With DFT-HSE06, we obtain for SrCa3Ru2Ga2 [Cm, monoclinic] an enthalpy of formation of -0.2 eV atom⁻¹.
Calculations on a lithium substitutional on gold (site 1 of 2) in Au4Ag3Bi [Pmma, orthorhombic] (site fraction 1/16) with PET-OMAD-S (machine-learned potential) yield a substitution energy of -0.9 eV.
Calculations on HfTaCN [P3m1, trigonal] with DFT-PBEsol yield an enthalpy of formation of -1.2 eV atom⁻¹.
With rVV10, we obtain for a sheet of ZrPt2Se5Te [Cm, monoclinic] (layer count 1) (remark: doubtful) an ionization potential (IP) of 5.3 eV.
With DFT-HSE06, we obtain for a neutral interstitial xenon atom in Sr2AuGa4Ge3 [P-4m2, tetragonal] (40 atoms per supercell) a density of states N(E) averaged over approximately EF ± 0.4 eV of 0.241 states/eV per atom.
With HISS, we obtain for MgMnBi2S4Br2(110) surface [C2/m, monoclinic] (t_film = 11.1 Å) (remark: not the ground state) an EA of 3.8 eV.
With r2SCAN+D3(BJ), we obtain for ThBrCl [P21/m, monoclinic] a density of states N(E) averaged over approximately EF ± 0.4 eV of 0.434 states/eV per atom.
With BEEF-vdW, we obtain for Mg3Zn2Sn(110) surface [P4/mmm, tetragonal] (t_film = 11.7 Å) a density of states N(E) averaged over approximately EF ± 0.2 eV of 0.386 states/eV per atom.